r2SCAN+rVV10 gives the reaction O-H* + Si(nPr)(OMe)3 → O-Si(nPr)(OMe)2* + MeOH (first ligand exchange) on amorphous SiO2 with 4.1 OH per nm² (1.45 nm² cell) (remark: one patch of a glass that a learned potential made) a bond distance of the new Si-O bond in the product state of 1.62 Å.